According to r²SCAN, Sc substituting for Al at the Σ3 (112)[1-10] symmetric tilt grain boundary in L12 Al3Sc (0.61 solutes per nm² of boundary) (remark: not checked against measurements) has a segregation energy from the same sort of site in bulk Al3Sc (negative if bound) (most stable site) of -1.89 eV.